{"formula": "triclinic CsPbMnCl₆", "sg": "P1", "xc": "r²SCAN+U+rVV10", "Vzz(Cs) [×10²¹ V/m²]": -2.39, "Cs-site field-gradient asymmetry parameter": 0.63, "absolute value of eQV_zz/h at the cesium nucleus [MHz]": 0.198, "highest nuclear quadrupole resonance frequency of cesium [MHz]": 0.041, "Vzz(Pb) [×10²¹ V/m²]": 17.3, "Pb-site field-gradient asymmetry parameter": 0.50}
{"formula": "orthorhombic ScRhAl₂", "sg": "Cmcm", "xc": "DFT (r2SCAN)", "Vzz(Al) [×10²¹ V/m²]": 1.76, "Al-site field-gradient asymmetry parameter": 0.26, "absolute value of eQV_zz/h at the aluminum nucleus [MHz]": 6.25, "highest nuclear quadrupole resonance frequency of aluminum [MHz]": 1.85}
{"formula": "monoclinic CsTlAgI₃", "sg": "P2₁/m", "xc": "r²SCAN+rVV10", "Vzz(Cs) [×10²¹ V/m²]": -3.13, "Cs-site field-gradient asymmetry parameter": 0.31, "absolute value of eQV_zz/h at the cesium nucleus [MHz]": 0.259, "highest nuclear quadrupole resonance frequency of cesium [MHz]": 0.055, "Vzz(Tl) [×10²¹ V/m²]": -2.69, "Tl-site field-gradient asymmetry parameter": 0.76}
{"formula": "monoclinic RbLaI₄", "sg": "C2/c", "xc": "r²SCAN+rVV10", "Vzz(Rb) [×10²¹ V/m²]": 2.70, "Rb-site field-gradient asymmetry parameter": 0.58, "absolute value of eQV_zz/h at the rubidium nucleus [MHz]": 8.72, "highest nuclear quadrupole resonance frequency of rubidium [MHz]": 4.60, "Vzz(La) [×10²¹ V/m²]": 2.78, "La-site field-gradient asymmetry parameter": 0.62}
{"formula": "Bi2N2Se3", "sg": "P-1", "xc": "r²SCAN+rVV10", "Vzz(Bi) [×10²¹ V/m²]": -16.9, "Bi-site field-gradient asymmetry parameter": 0.05, "absolute value of eQV_zz/h at the bismuth nucleus [MHz]": 172, "highest nuclear quadrupole resonance frequency of bismuth [MHz]": 28.7, "Vzz(N) [×10²¹ V/m²]": -11.1, "N-site field-gradient asymmetry parameter": 0.07}
{"formula": "orthorhombic NiV₂Te₅", "sg": "Cmcm", "xc": "r²SCAN+rVV10", "Vzz(Ni) [×10²¹ V/m²]": -1.68, "Ni-site field-gradient asymmetry parameter": 0.85, "absolute value of eQV_zz/h at the nickel nucleus [MHz]": 6.56, "highest nuclear quadrupole resonance frequency of nickel [MHz]": 3.66, "Vzz(V) [×10²¹ V/m²]": 3.17, "V-site field-gradient asymmetry parameter": 0.17}
{"formula": "tetragonal MgCdGeCl₆", "sg": "P4₂nm", "xc": "r²SCAN+rVV10", "Vzz(Mg) [×10²¹ V/m²]": -0.33, "Mg-site field-gradient asymmetry parameter": 0.62, "absolute value of eQV_zz/h at the magnesium nucleus [MHz]": 1.60, "highest nuclear quadrupole resonance frequency of magnesium [MHz]": 0.451, "Vzz(Cd) [×10²¹ V/m²]": -2.17, "Cd-site field-gradient asymmetry parameter": 0.74}
{"formula": "monoclinic C₁₃H₁₃N₃OS", "sg": "P2₁", "xc": "r²SCAN+rVV10", "Vzz(O) [×10²¹ V/m²]": 13.7, "O-site field-gradient asymmetry parameter": 0.59, "absolute value of eQV_zz/h at the oxygen nucleus [MHz]": 8.47, "highest nuclear quadrupole resonance frequency of oxygen [MHz]": 2.40, "Vzz(S) [×10²¹ V/m²]": 21.1, "S-site field-gradient asymmetry parameter": 0.63}
{"formula": "hexagonal LaRh₆Sn₄", "sg": "P6̄m2", "xc": "DFT (r2SCAN)", "Vzz(La) [×10²¹ V/m²]": -5.80, "La-site field-gradient asymmetry parameter": 0.00, "absolute value of eQV_zz/h at the lanthanum nucleus [MHz]": 28.9, "highest nuclear quadrupole resonance frequency of lanthanum [MHz]": 6.19}
{"formula": "orthorhombic Ti₁₂CuSn₃", "sg": "Pmmm", "xc": "DFT (r2SCAN)", "Vzz(Cu) [×10²¹ V/m²]": 0.80, "Cu-site field-gradient asymmetry parameter": 0.11, "absolute value of eQV_zz/h at the copper nucleus [MHz]": 4.23, "highest nuclear quadrupole resonance frequency of copper [MHz]": 2.12}
{"formula": "trigonal Rb₂WF₆", "sg": "P3̄m1", "xc": "r²SCAN+U", "Vzz(Rb) [×10²¹ V/m²]": -0.25, "Rb-site field-gradient asymmetry parameter": 0.00, "absolute value of eQV_zz/h at the rubidium nucleus [MHz]": 0.811, "highest nuclear quadrupole resonance frequency of rubidium [MHz]": 0.406, "Vzz(W) [×10²¹ V/m²]": 40.4, "W-site field-gradient asymmetry parameter": 0.00}
{"formula": "monoclinic Pb₂MnV₂O₈(OH)", "sg": "P2₁/m", "xc": "r²SCAN+U", "Vzz(Mn) [×10²¹ V/m²]": -3.22, "Mn-site field-gradient asymmetry parameter": 0.44, "absolute value of eQV_zz/h at the manganese nucleus [MHz]": 25.7, "highest nuclear quadrupole resonance frequency of manganese [MHz]": 7.44, "Vzz(H) [×10²¹ V/m²]": 2.86, "H-site field-gradient asymmetry parameter": 0.04}